Formula	Space group	System	Functional	Remark	Result
clean RuAl(110) surface	-	C atom (bonded to 2 H, N and C) of intact adsorbed EtNH2, at a coverage of 1.00/nm²	RPBE ΔSCF on r2SCAN+rVV10 geometries	its lab check passed, but had no case like this	E_B(C 1s) (E_F = 0, calibrated to one experimental line) 286.25 eV
bare TiN(100)	-	one impact of a neutral 35 eV Ar atom, incident along the normal, aimed at a point 0.1 Å from the middle of the widest gap between the top atoms, on a line that passes 1.40 Å from N at the top and 1.58 Å from N at the top, slab at 0 K, depths below the host's highest atom, negative above it	r2SCAN molecular dynamics	one trajectory, not a mean	E_kin,slab(t = 29.8 fs) 7.44 eV; E_kin,slab(t = 52.6 fs) 11.89 eV; E_kin,slab(t = 117.1 fs) 9.25 eV; E_kin,slab(t = 147.1 fs) 13.77 eV; E_kin,slab(t = 170.1 fs) 13.61 eV; E_kin,slab(t = 192.6 fs) 8.58 eV
m-zirconia	-	substitutional Ir on the Zr site, charge +2, spin 3/2, about C1 symmetry, nucleus: O with 1 Ir at 1.94 Å and 3 Zr at 2.29 to 2.67 Å, 1.94 Å from the atom with the most spin	HSE06	-	¹⁷O principal hyperfine coupling constant (smallest in magnitude) 6.94 MHz; intermediate-magnitude principal value of the ¹⁷O hyperfine tensor -8.31 MHz; oxygen-17 hyperfine interaction tensor eigenvalue farthest from zero -19.1 MHz; core-polarization contribution to the ¹⁷O isotropic hyperfine coupling constant 10.5 MHz
alpha-Al2O3	R-3c	Hf on Al's site next to N on O's site, charge +1, spin 1/2, about C1 symmetry, nucleus: Hf with 5 O at 1.97 to 2.14 Å and 1 N at 2.16 Å, part of the defect, 2.16 Å from the atom with the most spin	DD-PBE0 on HSE06 geometries	-	spin-up minus spin-down electron count in the atom's Voronoi cell 0.015 electrons
gallium nitride (GaN)	-	Mo in an interstitial position, charge +3, spin 3/2, about Cs symmetry, nucleus: N with 4 Ga at 2.02 to 2.07 Å and 1 Mo at 2.19 Å, 2.19 Å from the atom with the most spin, mean of 2 alike	HSE06	-	¹⁴N isotropic hyperfine coupling constant 1.65 MHz; ¹⁴N anisotropic hyperfine constant b (A∥ = a + 2b) -0.91 MHz; C_Q(¹⁴N) -0.43 MHz; asymmetry of the EFG tensor 0.42; spin-up minus spin-down electron count in the atom's Voronoi cell 0.107 electrons; atomic s spin population ρ_s (PAW sphere) 0.002 electrons
amorphous gallium-zinc oxide (1:2 Ga:Zn)	-	Zn atom (bonded to 3 O and 1 H; to 4 O without the defect; 1.76 Å from the defect) at an O vacancy holding one H (charge +1; as H on metal; the missing O was bonded to 1 Ga and 2 Zn; nearest metals Ga at 1.7 Å, Zn at 1.9 Å, Zn at 3.3 Å, Zn at 3.3 Å and Ga at 3.3 Å)	r2SCAN	not checked against measurements; a learned potential made the glass; without the cell's charged background, about 0.2 eV higher per unit of positive charge; with the core hole its sign may differ	Zn 1s binding energy shift in the initial-state approximation, relative to the Zn mean in the pristine film 0.98 eV; initial-state Zn 1s core-level binding energy shift relative to the same atom in the defect-free structure 0.81 eV
H/InN(0001)	-	reaction CH3(g) + H* → CH4(g) (abstraction by a radical) at a surface In atom, 0.75 ML H coverage, 1.30 nm² surface cell	r2SCAN+rVV10	this method missed its lab check on barriers; its electronic state is in doubt; no saddle was found	maximum uphill energy along the full pathway through desorption, from any state to any later one 0.32 eV
H-terminated Si(111) (one H per surface Si) after addition of 3.5 HF per nm²	-	recoil ejection of H from the surface, 4.511 eV H recoil perpendicular to and away from the surface, outermost site, 1 H–Si surface bond, cell area 1.15 nm², 0 K, one run	r2SCAN molecular dynamics	-	magnetic moment from the spin density inside the H's atomic spheres at a simulation time of 1.87 fs 0.00 μ_B; magnetic moment from the spin density inside the H's atomic spheres at a simulation time of 4.01 fs 0.00 μ_B; magnetic moment from the spin density inside the H's atomic spheres at a simulation time of 6.72 fs 0.21 μ_B; magnetic moment from the spin density inside the H's atomic spheres at a simulation time of 10.25 fs 0.32 μ_B; magnetic moment from the spin density inside the H's atomic spheres at a simulation time of 16.19 fs 0.36 μ_B
aluminum nitride (AlN)	-	vacancy–Zr defect pair (V_N–Zr_Al), charge 0, spin 1, about Cs symmetry, nucleus: N with 4 Al at 1.88 to 1.92 Å, 3.64 Å from the atom with the most spin, mean of 2 alike	HSE06	-	¹⁴N principal hyperfine coupling constant (smallest in magnitude) 7.10 MHz; intermediate-magnitude principal value of the ¹⁴N hyperfine tensor 7.13 MHz; largest-magnitude principal component of the nitrogen-14 hyperfine interaction 10.4 MHz; core-polarization contribution to the ¹⁴N isotropic hyperfine coupling constant -0.88 MHz
surface reaction CHCCHCCH(ads) + O(ads) → CHCCHCC(ads) + OH(ads) on Ir(100)	-	-	harmonic transition-state theory on optB88-vdW//rev-vdW-DF2	the same calculation in rev-vdW-DF2 missed its lab check on barriers	log10 of the forward rate constant in s⁻¹ at 200 °C, per site at unit coverages 4.6; log10 of the forward rate constant in s⁻¹ at 300 °C, per site at unit coverages 6.1; log10 of the forward rate constant in s⁻¹ at 400 °C, per site at unit coverages 7.2; lg(k_rev/s⁻¹) at 300 °C, site-normalised, unit coverages 8.4
clean GaAs(110) surface	-	N atom (bonded to 2 C and Si, and to Ga of the surface) of intact adsorbed SiMe2(NMe2)2, at a coverage of 0.74/nm²	r2SCAN ΔSCF on r2SCAN+rVV10 geometries	not checked against measurements	N 1s core-electron binding energy shift (ΔCEBE) from N with 2 C and one Si as bonded neighbors in an isolated Me2Si(NMe2)2 molecule 0.70 eV; initial-state shift ΔE_init(N 1s) relative to N bonded to 2 C and Si in a free SiMe2(NMe2)2 molecule 2.76 eV; final-state effect on the nitrogen 1s binding energy shift measured from N with 2 C and one Si as bonded neighbours in Me2Si(NMe2)2 vapour -2.06 eV
α-cristobalite SiO2(101) with 4.9 single silanols per nm²	-	band of the O-H stretch of OH bonded to Si (the higher in wavenumber of 2 such; one mode per cell) at the reacting site after the step Y-O-H* + HfCl4 → Y-O-HfCl3* + HCl (earlier: YCp3 binds at O-H and loses Cp as CpH, then H2O replaces the grafted group's Cp with OH, releasing CpH (twice)), 1.6 nm² cell	PBEsol	not checked against measurements; another conformer than in r2SCAN+rVV10; one OH had gained or lost an atom beforehand, which the equation doesn't show; the product may have lower forms; rough, from few k-points	IR intensity per cell summed over both in-plane directions 11 km/mol
amorphous gallium-zinc oxide (2:1 Ga:Zn)	-	Zn atom (bonded to 4 O; 2.65 Å from the defect) at interstitial H (charge -1; as H on metal; nearest metals Ga at 1.7 Å, Ga at 1.8 Å, Zn at 2.7 Å, Zn at 3.0 Å and Ga at 3.1 Å)	LAK on r2SCAN geometries	such values missed their lab check; a learned potential made the glass; usually not the lowest form at this charge	QCC C_Q for Zn-67 23.8 MHz
hafnium oxide (HfO2)	#29	substitutional Si on the Hf site, net magnetization 1 μB (q = -1), 0 μB (q = -2)	HISS	such values missed their lab check	emission FWHM at 0 K for hole capture in charge state -2 0.64 eV
zirconium silicate (ZrSiO4)	#141	vacancy–F defect pair (V_O–F_O), charge -2, spin 1/2, about Cs symmetry, nucleus: Zr with 6 O at 2.11 to 2.33 Å and 1 F at 2.26 Å, 3.38 Å from the atom with the most spin	DD-PBE0 on HSE06 geometries	-	spin-up minus spin-down electron count in the atom's Voronoi cell 0.020 electrons
clean bixbyite Y2O3(111) surface	-	etch step *OH + *OH → *O + H2O(g) (H2O forming from OH and a neighbouring OH; once the site has reacted with 2 HBr), 1.94 nm² supercell	transition-state theory on r2SCAN+rVV10	not checked against measurements; the initial surface may have a lower form; the products lie above the transition state; the saddle may be that of another motion	decadic logarithm of the rate coefficient in s⁻¹ for passage over the barrier at 25 °C -24.2; decadic logarithm of the rate coefficient in s⁻¹ for passage over the barrier at 250 °C -8.1; decadic logarithm of the rate coefficient in s⁻¹ for passage over the barrier at 600 °C 0.5
rutile tin dioxide	-	substitutional Co on the Sn site, spin-polarized, total moment 3 μB at charge state 0 and 4 μB at charge state -1, not the lowest-energy structure but a metastable one at charge state 0	HSE06	a lower electronic state was found; such values missed their lab check	PL FWHM (0 K, electron capture, initial charge 0) 0.58 eV
a-InGaZnO (In:Ga:Zn = 3:2:1)	-	O atom (bonded to 3 In and 1 Ga at 2.00 to 2.19 Å), pristine, quenched model 6	LAK on r2SCAN geometries	such values missed their lab check; a learned potential made the glass; the sign means little, as η is near 1	C_Q(¹⁷O) 3.05 MHz
amorphous indium-gallium oxide (1:5 In:Ga)	-	Ga atom (bonded to 5 O; 2.34 Å from the defect) at interstitial H (charge -1; as H on metal; nearest metals Ga at 1.5 Å, In at 2.3 Å, Ga at 2.3 Å, Ga at 3.5 Å and Ga at 3.5 Å)	r2SCAN	not checked against measurements; a learned potential made the glass; usually not the lowest form at this charge; includes a lasting rearrangement of the glass; without the cell's charged background, about 0.2 eV higher per unit of positive charge; with the core hole its sign may differ	Ga 1s binding energy shift in the initial-state approximation, relative to the Ga mean in the pristine film -0.13 eV; initial-state Ga 1s core-level binding energy shift relative to the same atom in the defect-free structure -0.19 eV
dititanium nitride (Ti2N)	#136	B in an interstitial position, minimum-energy position, 6 Ti and 2 N around B, α-B (rhombohedral) as the reservoir	r2SCAN	not checked against measurements	energy of solution ΔE_sol (ZPE not included) 0.56 eV
boron nitride (BN)	#216	vacancy–Be defect pair (V_N–Be_B), spin-1/2 defect with charge +1 in a roughly C_3v configuration	DD-PBE0 on HSE06 geometries	-	total spin-up minus spin-down population of the B atoms 0.69 electrons; total spin-up minus spin-down population of the Be atoms 0.12 electrons; total spin-up minus spin-down population of the N atoms 0.19 electrons
4H-silicon carbide	-	F–C defect pair (F_C–C_Si), on h-site Si and k-site C, then h-site C and h-site Si after taking an electron, spin moment 1 μB for charge -2 and 0 μB for charge -3, metastable state at charge -3	r2SCAN	one charge is never the lowest (negative U); one charge would lose its carrier to a band	configuration coordinate displacement ΔQ for the -2/-3 transition 1.39 amu^½ Å; largest shift in atomic position between the relaxed -2 and -3 charge states 0.25 Å
rhombohedral lanthanum aluminate	-	substitutional Sr on the La site, minimum-energy configuration at every charge state	r2SCAN	rough, as the host's stress is far from linear; not checked against measurements	min eig(P_ij), elastic dipole tensor, q = -1, E_F − E_VBM = 0 (positive for expansion) -0.4 eV; elastic dipole tensor, middle principal component, q = -1, E_F at VBM, positive if the defect expands the lattice -0.4 eV; largest elastic dipole eigenvalue at charge -1, Fermi energy at the valence-band maximum (positive if the lattice expands) 1.1 eV
As at the Σ7 (321)/[-111] symmetric tilt GB in bcc Mo	-	replacing the least crowded molybdenum atom, one solute atom for every 0.93 nm²	r2SCAN	this method missed its lab check	segregation energy ΔE_seg from a bulk Mo substitutional site (negative if bound) -0.57 eV
the reaction Pt(CH3)3Cp(g) + 8 (CH3)2NNH2(g) → Pt(s) + 8 CH3NCH2(g) + 8 HCN(g) + 15 H2(g)	-	-	ωB97M-V with measured sublimation enthalpies	this method missed its lab check	ΔH_r at 298 K 9.67 eV
a-InGaZnO (In:Ga:Zn = 2:1:2)	-	Ga atom (with a share of the trapped electrons; neighbours O at 1.88, 1.89 and 1.95 Å; nearest metal Zn at 2.46 Å; 1.91 Å from the defect) at an O vacancy (charge 0; the missing O was bonded to 1 Ga and 3 Zn; nearest metals Zn at 1.2 Å, Ga at 1.9 Å, Zn at 2.3 Å, Zn at 2.6 Å and Zn at 3.6 Å)	r2SCAN	not checked against measurements; a learned potential made the glass; with the core hole its sign may differ	Ga 1s binding energy shift in the initial-state approximation, relative to the Ga mean in the pristine film -0.11 eV; initial-state Ga 1s core-level binding energy shift relative to the same atom in the defect-free structure 0.01 eV
amorphous WO3 with one added Ni atom	-	midgap Fermi level	DD-PBE0 on r2SCAN geometries	not checked against measurements; a learned potential made the glass	charge state with the lowest formation energy 2 e
intermediate in the gas-phase exchange of ligands between RhCl3 and GeH4 to give RhHCl2 and GeH3Cl	-	singlet spin state, its reacting bonds limited to the old rhodium–chlorine and the new rhodium–hydrogen	ωB97X-D3(BJ)	a ground state's spin is unsure	ΔS(298 K, 1 bar) relative to separated reactants -137.1 J/(mol K)
aqueous-phase scission of the germanium–silicon bond in Ge(SiH3)(OH)2-SiH3 (a molecular model for SiGe) by HF	-	no-adduct direct mechanism, +1 explicit H2O, 1 M etchant	ωB97M-V/C-PCM//B3LYP-D4	this method missed its lab check; the change with temperature is unreliable; ωB97M-V's barriers for Ge and SiGe are far above those from measured etch rates	common logarithm of the transition-state theory (TST) rate per bond per second in 1 molar etchant at 80 °C -17.0
(111)-oriented SrTiO3/BaZrO3 perovskite superlattice	-	repeated bilayers of 2 and 2 cation planes, free of stress, P1 symmetry, pseudocubic axes a, b, c from shortest to longest	PBEsol on r2SCAN+rVV10 geometries	this method missed its lab check	optical dielectric constant ε_opt (E ∥ a) 5.55; b-axis optical permittivity 5.55; c-axis electronic dielectric constant 5.55
reaction HCOOH* → HCO* + OH* on Ru(0001) precovered with 1.3 dmbd per nm²	-	1.59 nm² cell, dmbd: 2,3-dimethylbutadiene	harmonic transition-state theory on RPBE//rev-vdW-DF2	any barrier to entering the layer is left out	log10 γ (reaction probability per gas-phase collision with the surface, no blocking by the layer, 300 °C) -8.1
unsupported 6-cation-layer slab model of the rutile (P42/mnm) TiO2 (110) surface	-	2×1 cell, bare faces, 1 tantalum in place of titanium and 1 nitrogen in place of oxygen per 38 Å² cell, dopants in the middle layers	r2SCAN+rVV10	not checked against measurements	average bond-vector distortion on doping, cation layer 1 from the surface, two-face average 0.00 Å; average bond-vector distortion on doping, cation layer 2 from the surface, two-face average 0.01 Å; average bond-vector distortion on doping, cation layer 3 from the surface, two-face average 0.04 Å